Simulation summary

[HSE06@PBE] anatase-type ZrO2, (110) surface plane, d_slab = 4.2 Å: electron affinity = 1.81 eV; vs experiment: ZrO2 (phase not stated): electron affinity 2.5 eV
[PBE] Be3ZnS2Te2 (space group R3m, no. 160), (11-20) surface plane, d_slab = 7.7 Å: electron affinity = 3.33 eV
[PBE+D3(BJ)] zirconium tin platinum sulfide (Zr2SnPtS8) (space group C2/m, no. 12), freestanding sheet, thickness of 2 layers: electron affinity = 5.24 eV
[HSE06] bismuth sulfide (Bi2S3), freestanding sheet: electron affinity = 5.20 eV
[LDA] Bi3SbTe6 (space group Cm), sheet, 1 layer: electron affinity = 4.68 eV
[PBEsol] rhombohedral LaAlO3, (11-20) surface plane, d_slab = 5.4 Å: electron affinity = 2.19 eV
[RPBE+D3] mercury zinc telluride (Hg2ZnTe3), (010)-oriented film, ~13 Å slab cut parallel to {110} of the cubic parent structure, with Se occupying the outermost Te sites: electron affinity = 4.27 eV
[PBE+D3(BJ)] gallium aluminum carbide (Ga2Al2C3) (space group R-3m, no. 166), (11-20) surface plane, d_slab = 8.4 Å: electron affinity = 3.93 eV